At the DFT (r2SCAN) level, Ba2In3MgPd4 (P-4m2) shows a Re εr at 633 nm wavelength of -11 and an imaginary dielectric function ε2(633 nm) of 12.

At the DFT (r2SCAN) level, LaMgCu2Si2 (P-3m1) shows a Re εr at 633 nm wavelength of 3.6 and an imaginary dielectric function ε2(633 nm) of 14.